Computed values

VASP (RPBE) predicts that Pt/Ru(0001) (ε = +1.5%, T = 300 °C, p = 10000 Pa) has a lowest exchange energy with the second layer of 0.74 eV, a barrier of O + H of 0.96 eV, a barrier of OH + H of 0.62 eV and a log10 of the cleaning time in seconds of -3.33.